Calculated properties

CsAgCl3 (I4/mmm) was studied in r²SCAN+rVV10, where its Ag 4d PDOS at EF (states/eV/Ag atom) equals 0.31 and its Cl 3p PDOS at EF (states/eV/Cl atom) equals 0.19.